Compound  Space group  Case  Theory  Remark  top zone-centre optical mode [cm^-1]
LaH2I  P-3m1  +5.4% shear strain between [11-20] and [0001]  HSE06+D3  without LO-TO splitting  1062